formula	space group	system	theory	remark	result
Sc$_{3}$InS$_{6}$	R3, no. 146	S$_{\mathrm{i}}$ defect, under the most favorable growth conditions for the defect	r2SCAN with HSE06 band edges	further charges may be stable	defect formation energy of the +4 charge state for E$_{F}$ at the valence band edge -1.08 eV; defect formation energy of the +3 charge state for E$_{F}$ at the valence band edge -0.62 eV; defect formation energy of the +2 charge state for E$_{F}$ at the valence band edge -0.07 eV; defect formation energy of the +1 charge state for E$_{F}$ at the valence band edge 0.70 eV; defect formation energy of the 0 charge state for E$_{F}$ at the valence band edge 1.15 eV; defect formation energy of the -2 charge state for E$_{F}$ at the valence band edge 5.47 eV
bulk 2H-WSe$_{2}$	-	Cl$_{\mathrm{i}}$ diffusion, 1- charge state	r2SCAN	r2SCAN's barrier changed by -0.29 eV from the smaller supercell to the larger, so it may not be converged in the cell's size	migration energy barrier E$_{m}$ parallel to the (0 0 1) plane 1.62 eV